Computed values

Formula  Symmetry  System  Method  Remark  Result
beta-gallium oxide  -  substitutional calcium on the gallium site (Ca_Ga), charge +1, spin 1, on the Ga site with 6 O at a mean 2.00 Å, about C1 symmetry, nucleus: O with 2 Ga at 1.88 Å and 1 Ca at 2.24 Å, 3.45 Å from the atom with the most spin  r²SCAN on HSE06 geometries  -  ¹⁷O nuclear quadrupole coupling e²Qq/h -6.39 MHz; spin-up minus spin-down electron count in the atom's Voronoi cell 0.516 electrons
monoclinic hafnium oxide  P21/c  substitutional osmium on the hafnium site (Os_Hf), charge 0, spin 1, about C1 symmetry, nucleus: O with 1 Os at 1.98 Å and 2 Hf at 2.07 to 2.09 Å, 1.98 Å from the atom with the most spin  r²SCAN on HSE06 geometries  -  ¹⁷O nuclear quadrupole coupling e²Qq/h -4.10 MHz; spin-up minus spin-down electron count in the atom's Voronoi cell 0.048 electrons
magnesium oxide (MgO)  -  nitrogen–nitrogen complex (N_O–N_O), charge +3, spin 1/2, about C2v symmetry, nucleus: O with 6 Mg at 1.91 to 2.18 Å, 3.03 Å from the atom with the most spin, mean of 2 alike  r²SCAN on HSE06 geometries  -  ¹⁷O nuclear quadrupole coupling e²Qq/h -0.64 MHz; spin-up minus spin-down electron count in the atom's Voronoi cell 0.005 electrons
rutile SnO2  P42/mnm  In on Sn's site, charge 0, spin 1/2, about Cs symmetry, nucleus: O with 2 Sn at 2.15 to 2.17 Å and 1 In at 2.29 Å, with the most spin  r²SCAN on HSE06 geometries  -  ¹⁷O nuclear quadrupole coupling e²Qq/h -7.55 MHz; spin-up minus spin-down electron count in the atom's Voronoi cell 0.625 electrons
hafnon (hafnium silicate)  -  substitutional manganese on the hafnium site (Mn_Hf), charge -1, spin 2, about C2v symmetry, nucleus: O with 1 Si at 1.63 Å, 1 Mn at 2.10 Å and 1 Hf at 2.21 Å, 2.1 Å from the atom with the most spin, mean of 2 alike  PBEsol on HSE06 geometries  the sign means little, as η is near 1  ¹⁷O nuclear quadrupole coupling e²Qq/h 3.34 MHz
HfZrO4  Pc  Al on Hf's site next to W on Hf's site, polar orthorhombic phase, Hf and Zr in alternate (001) planes, charge -2, spin 3/2, about C1 symmetry, nucleus: O with 1 Zr at 2.11 Å, 1 W at 2.13 Å and 1 Hf at 2.14 Å, 2.13 Å from the atom with the most spin  PBEsol on HSE06 geometries  the sign means little, as η is near 1  ¹⁷O nuclear quadrupole coupling e²Qq/h -2.02 MHz
α-alumina  -  calcium–zirconium complex (Ca_Al–Zr_Al), charge -1, spin 1/2, about C3 symmetry, nucleus: O with 3 Al at 1.82 to 1.97 Å and 1 Zr at 2.08 Å, 2.08 Å from the atom with the most spin, mean of 3 alike  r²SCAN on HSE06 geometries  the sign means little, as η is near 1  ¹⁷O nuclear quadrupole coupling e²Qq/h 2.68 MHz
cubic Y2O3  Ia-3  Ge on Y's site next to interstitial H, charge +1, spin 1/2, on the Y site with 6 O at a mean 2.28 Å, about C1 symmetry, nucleus: O with 1 Ge at 1.85 Å and 3 Y at 2.33 to 2.54 Å, 1.85 Å from the atom with the most spin  r²SCAN on HSE06 geometries  this charge is never the stable one  ¹⁷O nuclear quadrupole coupling e²Qq/h -4.80 MHz; spin-up minus spin-down electron count in the atom's Voronoi cell 0.121 electrons
ZrSiO4  I41/amd  P on Si's site next to interstitial H, charge -1, spin 1/2, about C1 symmetry, nucleus: O with 1 Si at 1.61 Å and 2 Zr at 2.20 to 2.22 Å, 2.22 Å from the atom with the most spin  HSE06  this charge is never the stable one; the sign means little, as η is near 1  ¹⁷O nuclear quadrupole coupling e²Qq/h 2.70 MHz; EFG asymmetry (Vxx − Vyy)/Vzz 0.97
A-lanthanum oxide  -  substitutional iron on the lanthanum site (Fe_La), charge +1, spin 3, about Cs symmetry, nucleus: O with 5 La at 2.68 to 2.80 Å and 4 O at 2.97 to 3.02 Å, 3.31 Å from the atom with the most spin  r²SCAN on HSE06 geometries  -  ¹⁷O nuclear quadrupole coupling e²Qq/h -14.1 MHz; spin-up minus spin-down electron count in the atom's Voronoi cell 0.792 electrons
anatase TiO2  I41/amd  Y on Ti's site next to Y on Ti's site, charge -1, spin 1/2, about C1 symmetry, nucleus: O with 3 Ti at 1.91 to 2.01 Å, 2.59 Å from the atom with the most spin  r²SCAN on HSE06 geometries  -  ¹⁷O nuclear quadrupole coupling e²Qq/h 1.17 MHz; spin-up minus spin-down electron count in the atom's Voronoi cell 0.061 electrons
low quartz (silica)  -  tin–lithium complex (Sn_Si–Li_i), charge 0, spin 1/2, about C1 symmetry, nucleus: O with 1 Si at 1.60 Å, 1 Li at 1.83 Å and 1 Sn at 2.11 Å, 2.11 Å from the atom with the most spin  PBEsol on HSE06 geometries  the sign means little, as η is near 1  ¹⁷O nuclear quadrupole coupling e²Qq/h 3.11 MHz
sinoite (disilicon dinitride oxide)  -  boron–carbon complex (B_Si–C_N), charge -1, spin 1/2, about C1 symmetry, nucleus: O with 2 Si at 1.62 to 1.64 Å, 2.8 Å from the atom with the most spin  r²SCAN on HSE06 geometries  -  ¹⁷O nuclear quadrupole coupling e²Qq/h -5.06 MHz; spin-up minus spin-down electron count in the atom's Voronoi cell 0.022 electrons
tetragonal strontium titanate  I4/mcm  substitutional chromium on the titanium site (Cr_Ti), charge 0, spin 1, about C1 symmetry, nucleus: O with 1 Cr at 1.80 Å, 1 Ti at 2.14 Å and 4 Sr at 2.71 to 2.80 Å, 1.8 Å from the atom with the most spin  r²SCAN on HSE06 geometries  some of the distortion may be the host's own  ¹⁷O nuclear quadrupole coupling e²Qq/h 3.22 MHz; spin-up minus spin-down electron count in the atom's Voronoi cell -0.010 electrons
monoclinic zirconia  P21/c  chlorine–germanium complex (Cl_O–Ge_Zr), charge 0, spin 1/2, on the O site with 3 Zr at a mean 2.09 Å, about C1 symmetry, nucleus: O with 3 Zr at 2.11 to 2.19 Å, 2.49 Å from the atom with the most spin  r²SCAN on HSE06 geometries  this charge is never the stable one  ¹⁷O nuclear quadrupole coupling e²Qq/h -0.48 MHz; spin-up minus spin-down electron count in the atom's Voronoi cell 0.049 electrons
rutile germanium dioxide  P42/mnm  substitutional vanadium on the germanium site, charge -1, spin 1, about D2h symmetry, nucleus: O with 2 Ge at 1.84 Å and 1 V at 1.97 Å, 1.97 Å from the atom with the most spin, mean of 2 alike  r²SCAN on HSE06 geometries  -  ¹⁷O nuclear quadrupole coupling e²Qq/h 6.01 MHz; spin-up minus spin-down electron count in the atom's Voronoi cell 0.003 electrons
zinc oxide (ZnO)  -  substitutional palladium on the zinc site (Pd_Zn), charge +2, spin 1, about C3v symmetry, nucleus: O with 1 Pd at 2.00 Å and 3 Zn at 2.01 to 2.06 Å, 2.0 Å from the atom with the most spin, mean of 3 alike  r²SCAN on HSE06 geometries  -  ¹⁷O nuclear quadrupole coupling e²Qq/h -4.76 MHz; spin-up minus spin-down electron count in the atom's Voronoi cell 0.286 electrons